Simulation summary

Formula & Space group & System & Method & Remark & Result \\
\hline
gaseous TaCl(NH2) & - & name: amidochlorotantalum & binary-encounter-Bethe (BEB) theory on Hartree-Fock orbitals with an ωB97M-V threshold & not checked against measurements; Hartree-Fock's electronic state may differ from DFT's; a ground state's spin is unsure; spin-contaminated & total ionisation cross section σ$_{ion}$ for 8 eV electrons 0.0873 Å²; total ionisation cross section σ$_{ion}$ for 10 eV electrons 0.676 Å²; total ionisation cross section σ$_{ion}$ for 12 eV electrons 1.37 Å²; total ionisation cross section σ$_{ion}$ for 15 eV electrons 2.95 Å²; total ionisation cross section σ$_{ion}$ for 20 eV electrons 5.50 Å²; total ionisation cross section σ$_{ion}$ for 30 eV electrons 8.59 Å² \\
magnesium monoxide & - & complex of substitutional B on the Mg site and substitutional F on the O site, lowest-energy configuration for each charge state & HSE06 & not checked against measurements & min eig(P$_{ij}$), elastic dipole tensor, q = +2, E$_{F}$ − E$_{VBM}$ = 0 (positive for expansion) 2.6 eV; median eigenvalue of P$_{ij}$ for q = +2 and E$_{F}$ = E$_{v}$ (positive = lattice expansion) 4.5 eV; largest principal value of the elastic dipole tensor in charge state +2 with the Fermi level at the VBM (positive for lattice expansion) 10.0 eV \\
the aqueous cleavage of the Ge-Si bond of Ge(OSiH3)(SiH3)2-SiH3 (a cluster model of SiGe under its native oxide) by HF & - & 3 further explicit waters, etchant at 1 mol/L, direct path with no adduct & LC-ωPBE-D3(BJ)/SMD//B3LYP-D4 & this method missed its lab check; ωB97M-V's barriers for Ge and SiGe are far above those from measured etch rates & overall free-energy barrier ΔG‡ (25 °C, largest climb from the reactants or any earlier minimum) 162.8 kJ/mol; log10 of the Eyring rate constant per bond (s⁻¹) at 25 °C and 1 M etchant -15.7 \\
3C-carborundum & - & substitutional Zn on the Si site, charge state -2, free-carrier scattering neglected, defect concentration 1 × 10²⁰ cm⁻³ & r2SCAN + T-matrix and Boltzmann transport & this method missed its lab check on dopants that give free carriers; may not be converged in the phonon mesh & LTC at room temperature with the defect modelled solely by its mass difference ΔM 288 W/m·K \\
aqueous Si–N bond cleavage in SiF$_{3}$-N(SiH$_{3}$)$_{2}$ (Si3N4 cluster model) by H2O with the assistance of H$_{2}$SO$_{4}$ & - & 3 extra explicit H2O, [preassociated etchant] = 1 M, associative mechanism & ωB97M-V/SMD//B3LYP-D4 & this method missed its lab check & electronic energy of the adduct (third intermediate) referenced to the infinitely separated reactants -76.7 kJ/mol; electronic energy of the fourth transition state relative to the separated reactants (Si-O breaks and 2 H transfers) -25.9 kJ/mol; electronic energy of INT4 (adduct) relative to the separated reactants -62.1 kJ/mol; E$_{el}$(TS5, Si–N cleavage) − E$_{el}$(separated reactants) -41.5 kJ/mol; E$_{el}$(product complex) − E$_{el}$(separated reactants) -85.1 kJ/mol \\
low-density a-InGaZnO$_{4}$ (ρ = 4.75 g/cm³) & - & O atom (neighbours Zn at 1.90 Å (which has 5 O), In at 2.01 Å (4 O), In at 2.03 Å (5 O)), quenched structure 2, no defects, broadening of 1 eV, energy axis shifted so the ZnO peak matches experiment & r2SCAN with half a core hole & not checked against measurements; a learned potential made the glass & O K-edge σ$_{abs}$ at peak 1 of 3 1.01 Mb; σ$_{abs}$ at O K-edge peak 2 of 3 0.87 Mb; O K-edge absorption cross section at the 3rd of 3 peaks 0.95 Mb \\
reactant complex of the gas-phase abstraction Ru(PhEt)(chd) + H → Ru(cyclo[C(CH2CH2)CHCHCHCHCH])(chd) + H2 & - & doublet; PhEt: ethylbenzene, chd: 1,3-cyclohexadiene & ωB97X-D3(BJ) & - & ΔS(298 K, 1 bar) relative to separated reactants -73.9 J/(mol K); Σq_Hirshfeld (atoms of reactant 1) -0.03 e; summed atomic spin populations Σρ_spin of the reactant 1 fragment 0.04 \\
amorphous HfO2 with 6.7 OH per nm² & - & reaction O-H* + Ru(EtCp)2 → O-Ru(EtCp)* + EtCpH (Ru(EtCp)2 = bis(ethylcyclopentadienyl)ruthenium) at a full inhibitor layer of acetylacetone (enol) (bound by Hacac + OH* → C5H7O2* + H2O; 3.3 per nm²), less one molecule per cell,, 1.19 nm² cell & optB88-vdW//r2SCAN+rVV10 & not checked against measurements; a higher saddle may lie on the way; from a constrained structure, not a true saddle; one patch of a glass that a learned potential made & transition-state energy referenced to the reactants at infinite separation 2.06 eV; transition-state energy difference between the inhibited and uninhibited surfaces (inhibited − uninhibited, each at its best site) 1.65 eV \\
AlI$_{2}$ adsorbed on the Al/Ni-terminated NiAl(110) surface & - & - & rev-vdW-DF2 & some starts fell apart, so it may be short-lived & q$_{ads}$ (Bader) 0.34 e; work function change upon adsorption at one adsorbate per 0.94 nm² 0.19 eV; highest adsorbate normal-mode frequency (harmonic approximation) 341 cm-1 \\
intermediate complex in the ligand exchange Ta(CH$_{3}$)$_{3}$Cl$_{2}$ + AlH$_{3}$ → TaH(CH$_{3}$)$_{3}$Cl + AlH$_{2}$Cl in the gas phase & - & singlet, both breaking and forming bonds present & ωB97X-D3(BJ) & - & Al-Cl internuclear distance for the bond formed in going from reactants to products 2.23 Å; Mayer bond order of the new Al–Cl bond made by the reaction 0.73 \\
amorphous oxide with a metal composition of In:Ga:Zn = 3:1:1 & - & O atom (bonded to 3 In at 2.06 to 2.08 Å), defect-free quenched configuration #4 & LAK on r2SCAN geometries & such values missed their lab check; a learned potential made the glass & ¹⁷O quadrupole coupling C_Q (eQV_zz/h) 4.85 MHz \\
WOI$_{3}$ & Pnnm, no. 58 & - & rev-vdW-DF2 & not checked against measurements; open d shells are described poorly without a U & ΔH$_{f}$ (from solid W and O₂ gas and I₂ gas) -0.94 eV per atom \\
gas-phase reaction Al(CH3CH(CH3)O)(CH3)2 + Si(OH)(NH2)3 → Al(OSi(NH2)3)(CH3)2 + CH3CH(CH3)OH & - & second reactant: a molecular model of a silanol on nitride; surface modeled: silicon nitride & PBE0-D3(BJ)//ωB97X-D3(BJ) & not checked against measurements; the new group bends back onto the metal, which a surface may not allow & H(products) − H(reactants) at 298 K -65.8 kJ/mol \\
nitrogen solute at the Σ3[1$\bar{1}$0](111) symmetrical tilt grain boundary in body-centered cubic molybdenum & - & areal solute density 1/0.69 nm⁻² & PBEsol & the same calculation in r2SCAN missed its lab check & solute binding energy at the most stable site relative to an interstitial site in bulk Mo, negative if bound -2.42 eV \\
an extra N atom in amorphous Ta36Si14N50 & - & in one cell, at the most stable site, with nearby atoms Si 1.74, Si 1.79, Ta 2.16, Ta 2.18 Å away & r2SCAN & a learned potential made the glass & nitrogen vibrational wavenumber in the fixed host (lowest of three modes) 569 cm-1; median of the three nitrogen vibration frequencies in the frozen-host approximation 657 cm-1; frequency of the highest of three localized N vibrations with the host held fixed 728 cm-1 \\
(101)-oriented α-cristobalite SiO$_{2}$ with a single-silanol surface concentration of 4.9 × 10¹⁴ cm⁻² & - & Ta atom (in C2H5Cl3Ta; bonded to C and 3 Cl, and to 2 O of the surface) of the adsorbed product of the step O-TaCl4* + BEt3 → O-TaEtCl3* + BEt2Cl (earlier: TaCl5 binds at O-H and loses Cl as HCl), areal coverage of 0.61 per square nanometer & r2SCAN+rVV10 & the product may have lower forms & r(Ta-C) 2.12 Å; shortest Ta–Cl bond 2.34 Å; maximum Ta–Cl bond length 2.36 Å; shortest adsorbate–surface Ta–O distance 1.88 Å; distance from Ta to the farthest surface O atom bonded to it 2.58 Å; vertical distance above the highest heavy atom of the adsorbate-free surface 1.4 Å \\
gaseous MoOF2 & - & name: difluorooxomolybdenum & binary-encounter-Bethe (BEB) theory on Hartree-Fock orbitals with an ωB97M-V threshold & not checked against measurements; Hartree-Fock's electronic state may differ from DFT's & k$_{ion}$ (Maxwellian electrons, k$_{BT}$ = 2 eV) 5.7e-17 m³/s; k$_{ion}$ (Maxwellian electrons, k$_{BT}$ = 3 eV) 5.7e-16 m³/s; k$_{ion}$ (Maxwellian electrons, k$_{BT}$ = 5 eV) 4.8e-15 m³/s; k$_{ion}$ (Maxwellian electrons, k$_{BT}$ = 10 eV) 3.2e-14 m³/s \\
gaseous V(SH)4⁻ & - & triplet, anion of: tetrakis(sulfanyl)vanadium & ωB97X-D3(BJ) & - & central atom–ligand distance d(V–S) 2.313 Å; smallest angle between two V–S bonds at the same V atom 101 °; largest sulfur–vanadium–sulfur bond angle 114 ° \\
Si on C's site near the interface of SiO2 on 4H-SiC(11-20) & - & 3.7 Å into the 4H-SiC from interface 2, at a site bonded to 4 Si & HISS & one site in one model; includes a wider rearrangement of the stack; not converged with the cell's size; its depth differs with its charge; the same calculation in HSE06 missed its lab check & effective U for charge state +3 0.08 eV; effective U for charge state +2 1.35 eV; effective U for charge state +1 -1.29 eV \\
*CHC(O)O + *O → *CC(O)O + *OH on Ru(10$\bar{1}$5) & - & - & r2SCAN+rVV10//rev-vdW-DF2 & not checked against measurements & surface reaction energy ΔE, each adsorbate in its own cell -0.21 eV \\
atomic Cl adsorbed on Cu(100), with half a layer of Cl in fourfold hollows (c(2×2)) & - & surface concentration 0.99E14 cm-2 & r2SCAN+rVV10 & - & distortion energy of the surface on adsorption 1.42 eV; interaction energy between the deformed adsorbate and the deformed surface -3.13 eV; dispersion component of the adsorption energy from the nonlocal correlation functional -0.23 eV; ΔZPVE upon adsorption 0.04 eV; harmonic wavenumber of the highest-frequency adsorbate mode 278 cm-1 \\
polar orthorhombic (Pca21) ZrO2 with Lu on 18.8% of the cation sites and compensating vacancies on 4.69% of the O sites & - & stress-free, one quasi-random Zr26Lu6O61 cell, single domain, axis 1 the long one and 3 along the polarization as counted from fluorite & HSE06 & not checked against measurements; the polar phase is strongly distorted & elastic modulus C44 64 GPa; elastic modulus C55 59 GPa; elastic modulus C66 68 GPa \\
the gas-phase dissociative ionization e⁻ + TiCl(NMe2)2 → TiCl(NMe2)⁺ + NMe2 + 2 e⁻ & - & - & r2SCAN-D4//ωB97X-D3(BJ) & not checked against measurements & thermodynamic threshold (T = 0 K) 10.10 eV \\
Si(100)-(2×1), with one H on each dimer atom & - & C atom (in CH3; bonded to 3 H, and to Si of the surface) of reacted ZnMe2 (split into CH3Zn (on Si) and CH3 (on Si)), coverage 0.85 per nm² & PBEsol ΔSCF on r2SCAN+rVV10 geometries & not checked against measurements; other products may be lower & core-level C 1s binding-energy shift (relative to C bonded to 3 H and Zn in gaseous ZnMe2) -0.71 eV \\